Simulation summary

* Br4Cs2I2U [I4/mmm, tetragonal]: rMS-RPBEl largest on-site spin moment 2.050 μ_B
* AlGaNiO4 [Imma, orthorhombic]: r2SCAN+rVV10 (remark: not the ground state) largest on-site spin moment 1.658 μ_B
* CoS4Zr2 [Cm, monoclinic], (010) face, t_film = 5.4 Å: r²SCAN largest on-site spin moment 1.947 μ_B
* NpO2F2 (neptunyl(VI) fluoride) [R-3m, rhombohedral]: HSE12s largest on-site spin moment 1.134 μ_B
* Ca2O8Ru3 [C2/m, monoclinic]: HSE03 largest on-site spin moment 1.350 μ_B
* CsF6FeGa [P312, trigonal]: r²SCAN largest on-site spin moment 3.606 μ_B
* CoFe2Ga [P4/mmm, tetragonal]: HSE06 largest on-site spin moment 3.085 μ_B
* MoO6Y3 [R-3, rhombohedral], W substituting for Mo (WMo) (site 2 of 2), 1 of 4 replaced: r2SCAN+D3(BJ)-ATM largest on-site spin moment 1.977 μ_B
* Rb2LiMnH6 [P-3m1]: rSCAN largest on-site spin moment 2.024 μ_B
* Cr2Cu2S6Sb [C2/m, monoclinic]: r2SCAN+rVV10 largest on-site spin moment 2.744 μ_B
* Ge2NpPd2 [I4/mmm, tetragonal], (100) face, t_film = 8.2 Å: PBEsol (remark: doubtful: the result may have an error that comes from the set-up or the analysis) largest on-site spin moment 3.881 μ_B
* beta-magnesium molybdate [C2/m, monoclinic], P substituting for Mg (PMg) (site 1 of 2), 25% P-doped: r²SCAN (remark: doubtful: two programs disagree under PBEsol) largest on-site spin moment 0.428 μ_B
* Y2MnAsO8 [I-4m2], (100) surface, 3.5 Å film: PBEsol largest on-site spin moment 1.436 μ_B
* EuRbS2 [R-3m, rhombohedral], (11-20) face, t_film = 4.1 Å: HSE06 (remark: doubtful: the result may have an error that comes from the set-up or the analysis) largest on-site spin moment 6.162 μ_B
* BaNiO2, (100)-oriented slab, ~14 Å thick, outermost O replaced by S: vdW-DF-cx largest on-site spin moment 0.007 μ_B
* AsGa2InN2 [P3m1, trigonal], neutral As antisite on the In site (AsIn) (site 1 of 2), supercell size: 48 atoms: r²SCAN largest on-site spin moment 0.000 μ_B